Simulation summary

Task: estimate the PET-MAD-S 1.6 (machine-learned potential) result for CdHg3S3Se (Amm2).
Answer: shear modulus (Hill average) 13.00 GPa, Young's modulus (Hill average) 36.02 GPa, Poisson's ratio (Hill average) 0.386, longitudinal speed of sound in a polycrystal 3.183 km/s, transverse speed of sound in a polycrystal 1.374 km/s and elastic Debye temperature 154.4 K

Q: What does SG4 give for Ba2AlSnP (P21/m) (remark: doubtful: differences from other cells or methods may come from unequal k-meshes, smearings or other settings)?
A: The shear modulus (Hill average) is 14.34 GPa and the Young's modulus (Hill average) is 35.57 GPa.

Task: estimate the SevenNet-l3i5 (machine-learned potential) result for Y8Pd (P-62m).
Answer: shear modulus (Hill average) 12.42 GPa, Young's modulus (Hill average) 34.08 GPa, elastic constant C11 60.06 GPa, elastic constant C12 36.52 GPa, elastic constant C13 35.97 GPa and elastic constant C33 63.63 GPa

Q: What does LDA give for RbSrSb (P6_3/mmc)?
A: The shear modulus (Hill average) is 21.67 GPa, the Young's modulus (Hill average) is 52.77 GPa, the elastic constant C11 is 62.84 GPa, the elastic constant C12 is 22.52 GPa and the elastic constant C13 is 16.18 GPa.

Q: What does HSE06 give for CsUF6 (R-3)?
A: The shear modulus (Hill average) is 4.96 GPa, the Young's modulus (Hill average) is 12.18 GPa, the elastic constant C11 is 19.20 GPa, the elastic constant C12 is 4.55 GPa, the elastic constant C13 is 1.91 GPa and the elastic constant C33 is 13.58 GPa.

Q: What does PET-OMat-S (machine-learned potential) give for EuMnAlIn2 (P4/mmm)?
A: The shear modulus (Hill average) is 29.25 GPa, the Young's modulus (Hill average) is 75.03 GPa, the elastic constant C11 is 176.6 GPa, the elastic constant C12 is -0.97 GPa, the elastic constant C13 is 1.82 GPa and the elastic constant C33 is 159.5 GPa.

Q: What does LDA+SOC give for Cs2AgAuSe2 (P-6m2) (remark: doubtful: differences from other cells or methods may come from unequal k-meshes, smearings or other settings)?
A: The shear modulus (Hill average) is 17.74 GPa, the Young's modulus (Hill average) is 46.41 GPa, the elastic constant C11 is 85.64 GPa and the elastic constant C12 is 52.70 GPa.

Task: estimate the PET-MAD-S 1.6 (machine-learned potential) result for CdHg3ZnSe5 (Imm2).
Answer: shear modulus (Hill average) 16.37 GPa, Young's modulus (Hill average) 44.21 GPa, Poisson's ratio (Hill average) 0.351, longitudinal speed of sound in a polycrystal 3.199 km/s, transverse speed of sound in a polycrystal 1.534 km/s and elastic Debye temperature 169.0 K

Q: What does SevenNet-0 (machine-learned potential) give for VMn2Sn (P4/mmm)?
A: The shear modulus (Hill average) is 54.64 GPa, the Young's modulus (Hill average) is 142.1 GPa, the elastic constant C11 is 227.5 GPa, the elastic constant C12 is 122.2 GPa, the elastic constant C13 is 100.8 GPa and the elastic constant C33 is 103.2 GPa.

Task: estimate the PBEsol result for Ba2Cd2AsSbF2 (P4mm) (in the unit cell of Ba2Zn2AsSbF2).
Answer: shear modulus (Hill average) 33.34 GPa, Young's modulus (Hill average) 86.02 GPa, elastic constant C11 133.3 GPa, elastic constant C12 44.29 GPa and elastic constant C13 51.78 GPa

Task: estimate the PBEsol result for Mg2Sn3O8 (C2/m) (in the unit cell of Mg2Ru3O8).
Answer: shear modulus (Hill average) 42.93 GPa, Young's modulus (Hill average) 121.0 GPa, Poisson's ratio (Hill average) 0.409, longitudinal speed of sound in a polycrystal 6.628 km/s and transverse speed of sound in a polycrystal 2.601 km/s

Q: What does PET-OMat-S (machine-learned potential) give for VFe6Ni7 (P4/mmm)?
A: The shear modulus (Hill average) is 83.46 GPa, the Young's modulus (Hill average) is 215.7 GPa, the elastic constant C11 is 324.1 GPa, the elastic constant C12 is 34.53 GPa, the elastic constant C13 is 141.3 GPa and the elastic constant C33 is 285.9 GPa.

Task: estimate the PET-OMat-S (machine-learned potential) result for MgCu2In2S5 (P1) (ordered, space group P1).
Answer: shear modulus (Hill average) 22.94 GPa, Young's modulus (Hill average) 61.07 GPa, highest zone-centre vibration of the computed cell 371.4 cm⁻¹, energy relative to the Cm order 16.71 meV/atom, Poisson's ratio (Hill average) 0.331 and longitudinal speed of sound in a polycrystal 4.722 km/s

Q: What does Stillinger-Weber (force field) give for ordered HgS0.5Se0.5 (P3m1)?
A: The shear modulus (Hill average) is 21.30 GPa, the Young's modulus (Hill average) is 57.09 GPa, the elastic constant C11 is 89.76 GPa, the elastic constant C12 is 46.86 GPa, the elastic constant C13 is 42.13 GPa and the elastic constant C33 is 93.57 GPa.

Q: What does SevenNet-0+D3(BJ) (machine-learned potential) give for Cs2BaZn2S4 (C2/m)?
A: The shear modulus (Hill average) is 12.78 GPa, the Young's modulus (Hill average) is 32.64 GPa, the Poisson's ratio (Hill average) is 0.277, the longitudinal speed of sound in a polycrystal is 3.140 km/s, the transverse speed of sound in a polycrystal is 1.744 km/s and the elastic Debye temperature is 188.1 K.

Q: What does SG4 give for orthorhombic perovskite MgGeO3?
A: The shear modulus (Hill average) is 117.4 GPa, the Young's modulus (Hill average) is 294.8 GPa, the Poisson's ratio (Hill average) is 0.255, the longitudinal speed of sound in a polycrystal is 8.278 km/s and the transverse speed of sound in a polycrystal is 4.745 km/s.
Experimentally, MgGeO3 (ilmenite structure, R-3) has a longitudinal speed of sound of 7.97 km/s (polycrystal) and a transverse speed of sound of 4.21 km/s (polycrystal).

Q: What does PET-OMat-S (machine-learned potential) give for NiCu6 (R-3)?
A: The shear modulus (Hill average) is 56.01 GPa, the Young's modulus (Hill average) is 149.7 GPa, the elastic constant C11 is 248.1 GPa, the elastic constant C12 is 114.8 GPa, the elastic constant C13 is 96.12 GPa and the elastic constant C33 is 265.1 GPa.

Task: estimate the PET-MAD-S 1.6 (machine-learned potential) result for CsPo (F-43m).
Answer: shear modulus (Hill average) 3.06 GPa, Young's modulus (Hill average) 7.70 GPa, Poisson's ratio (Hill average) 0.256, longitudinal speed of sound in a polycrystal 1.801 km/s, transverse speed of sound in a polycrystal 1.031 km/s and elastic Debye temperature 73.85 K

Task: estimate the SevenNet-0 (machine-learned potential) result for TiMoIr4Ag2 (P-4m2).
Answer: shear modulus (Hill average) 52.15 GPa, Young's modulus (Hill average) 145.8 GPa, elastic constant C11 298.7 GPa, elastic constant C12 233.6 GPa, elastic constant C13 204.2 GPa and elastic constant C33 277.2 GPa

Task: estimate the PET-OMat-S (machine-learned potential) result for In6Al2Sb3As5 (R3m).
Answer: shear modulus (Hill average) 23.84 GPa, Young's modulus (Hill average) 61.00 GPa, elastic constant C11 80.87 GPa, elastic constant C12 30.20 GPa, elastic constant C13 25.46 GPa and elastic constant C33 90.41 GPa

Q: What does MACE-MPA-0 (machine-learned potential) give for Zr4PdPtNi2Si4 (Pm)?
A: The shear modulus (Hill average) is 60.32 GPa, the Young's modulus (Hill average) is 160.5 GPa, the Poisson's ratio (Hill average) is 0.330, the longitudinal speed of sound in a polycrystal is 5.827 km/s, the transverse speed of sound in a polycrystal is 2.934 km/s and the elastic Debye temperature is 375.9 K.

Q: What does r2SCAN give for BaFeRhO6 (P312) (remark: doubtful)?
A: The shear modulus (Hill average) is 39.93 GPa, the Young's modulus (Hill average) is 106.4 GPa, the elastic constant C11 is 194.7 GPa, the elastic constant C12 is 94.02 GPa, the elastic constant C13 is 65.35 GPa and the elastic constant C33 is 135.4 GPa.

Q: What does vdW-DF2 give for InAl5PSb5 (P3m1)?
A: The shear modulus (Hill average) is 25.22 GPa, the Young's modulus (Hill average) is 62.74 GPa, the elastic constant C11 is 76.85 GPa, the elastic constant C12 is 24.89 GPa, the elastic constant C13 is 18.94 GPa and the elastic constant C33 is 87.98 GPa.

Task: estimate the MACE-MPA-0 (machine-learned potential) result for TiNb2MoO6 (R3) (remark: doubtful: it relaxed to a cell whose proportions differ from the given one's by over 8%).
Answer: shear modulus (Hill average) 28.51 GPa, Young's modulus (Hill average) 81.55 GPa, elastic constant C11 266.1 GPa, elastic constant C12 200.8 GPa, elastic constant C13 168.8 GPa and elastic constant C33 195.9 GPa

Q: What does HSE06 give for Ru2CoSi (F-43m) (remark: doubtful: the cell is unstable against strain in DFT)?
A: The shear modulus (Hill average) is 82.49 GPa, the Young's modulus (Hill average) is 220.9 GPa, the elastic constant C11 is 301.6 GPa, the elastic constant C12 is 192.7 GPa, the elastic constant C44 is 109.0 GPa and the Poisson's ratio (Hill average) is 0.339.

Task: estimate the PET-MAD-S 1.6 (machine-learned potential) result for Zn2HfZrN4 (P2/m).
Answer: shear modulus (Hill average) 82.70 GPa, Young's modulus (Hill average) 217.7 GPa, Poisson's ratio (Hill average) 0.316, longitudinal speed of sound in a polycrystal 6.009 km/s, transverse speed of sound in a polycrystal 3.118 km/s and elastic Debye temperature 465.2 K

Q: What does CHGNet 0.3.0 (machine-learned potential) give for Cs2TeBr6 (Fm-3m) (in the unit cell of Cs2TeI6)?
A: The shear modulus (Hill average) is 1.50 GPa, the Young's modulus (Hill average) is 4.17 GPa, the elastic constant C11 is 8.30 GPa, the elastic constant C12 is 5.61 GPa, the elastic constant C44 is 1.61 GPa and the Poisson's ratio (Hill average) is 0.393.

Q: What does MACE-MPA-0 (machine-learned potential) give for Ni7Ge (Pmm2)?
A: The shear modulus (Hill average) is 66.40 GPa, the Young's modulus (Hill average) is 178.1 GPa, the Poisson's ratio (Hill average) is 0.341, the longitudinal speed of sound in a polycrystal is 5.528 km/s, the transverse speed of sound in a polycrystal is 2.713 km/s and the elastic Debye temperature is 406.3 K.

Q: What does PET-OMAD-S (machine-learned potential) give for Sc3Zn4Si2 (P-62m)?
A: The shear modulus (Hill average) is 63.92 GPa, the Young's modulus (Hill average) is 157.2 GPa, the elastic constant C11 is 164.1 GPa, the elastic constant C12 is 54.08 GPa, the elastic constant C13 is 67.13 GPa and the elastic constant C33 is 167.8 GPa.

Task: estimate the MACE-MPA-0 (machine-learned potential) result for Sr2CdZnO2S2 (P3m1).
Answer: shear modulus (Hill average) 26.04 GPa, Young's modulus (Hill average) 67.75 GPa, elastic constant C11 95.70 GPa, elastic constant C12 40.82 GPa, elastic constant C13 38.07 GPa and elastic constant C33 85.79 GPa

Q: What does PET-OMAD-S (machine-learned potential) give for K2InYI6 (R3)?
A: The shear modulus (Hill average) is 3.68 GPa, the Young's modulus (Hill average) is 10.01 GPa, the elastic constant C11 is 19.67 GPa, the elastic constant C12 is 11.66 GPa, the elastic constant C13 is 10.15 GPa and the elastic constant C33 is 11.64 GPa.

Q: What does LDA give for ordered Mg0.5Cd0.5S (P4/mmm)?
A: The shear modulus (Hill average) is 47.04 GPa, the Young's modulus (Hill average) is 119.9 GPa, the elastic constant C11 is 151.0 GPa, the elastic constant C12 is 61.16 GPa, the elastic constant C13 is 53.31 GPa and the elastic constant C33 is 158.3 GPa.